Computed values

Task: estimate the r²SCAN result for TiNiRhAu in Pmmm.
Answer: avg. Im ε_inter for λ from 800 to 2500 nm 31

Q: What does r²SCAN give for Ru₄Hf₃P₄ in Immm, orthorhombic?
A: The avg. Im ε_inter for λ from 800 to 2500 nm is 27.